* monoclinic Ca<sub>3</sub>Be<sub>2</sub>Ge<sub>4</sub> (C2/m, #12): r2SCAN total magnetic moment per atom 0.00 μB/atom
* tetragonal In<sub>2</sub>SnTe (I-42d, #122): HSEsol total magnetic moment per atom 0.00 μB/atom
* hexagonal indium monosulfide (P6<sub>3</sub>/mmc, #194): r2SCAN total magnetic moment per atom 0.00 μB/atom
* orthorhombic NiIr<sub>2</sub> (Pnma, #62): r2SCAN (remark: the magnetic order is undecided) total magnetic moment per atom 0.38 μB/atom
* tetragonal YTOS (I4/mmm, #139): r2SCAN total magnetic moment per atom 0.00 μB/atom
* tetragonal Al<sub>2</sub>AsP (P-4m2, #115): HSE06 total magnetic moment per atom 0.00 μB/atom
* cubic YbNi<sub>4</sub>Cd (F-43m, #216): r2SCAN (remark: the magnetic order is undecided) total magnetic moment per atom 0.24 μB/atom
* cubic Ta<sub>4</sub>Ni<sub>2</sub>C (Fd-3m, #227): r2SCAN total magnetic moment per atom 0.00 μB/atom
* orthorhombic In<sub>2</sub>AlAs<sub>3</sub> (Imm2, #44): r2SCAN+rVV10 total magnetic moment per atom 0.00 μB/atom
* monoclinic Mg<sub>8</sub>V<sub>5</sub>O<sub>16</sub> (C2/m, #12): r2SCAN total magnetic moment per atom 0.00 μB/atom
* monoclinic Ag<sub>2</sub>CdSiTeSe<sub>3</sub> (Cm, #8): r2SCAN total magnetic moment per atom 0.00 μB/atom
* La4ZrN5 (I4): r2SCAN total magnetic moment per atom 0.00 μB/atom